DFT results

Task: estimate the DFT-PBEsol result for AlZn2Cu5 (I4/mmm, #139).
Answer: average volume per atom 12.1 Å³/atom

Q: What does evGW0@PBEsol give for K3Ag3SbAs (R3m) (at 4.5 GPa)?
A: The absorption edge at α = 10 μm⁻¹ is 2.040 eV, the reflectance at 589 nm is 36.08 %, the refractive index at 589 nm is 3.918, the extinction coefficient at 589 nm is 0.573, the refractive index at 193 nm is 1.123 and the extinction coefficient at 193 nm is 1.423.

Task: estimate the DFT-r2SCAN result for C16H24I4CuN2 (C2, #5) (remark: doubtful: it includes the strain energy of another functional's geometry).
Answer: formation enthalpy -0.20 eV atom⁻¹

Task: estimate the DFT-PBEsol result for In4Au5AgSb4 (P-1, #2) ((100) in-plane biaxial strain of +1.5%).
Answer: DOS within ~0.4 eV of EF 0.385 states/eV per atom, strain energy per atom 2.951 meV atom⁻¹ and average in-plane stress (tensile positive) 1.382 GPa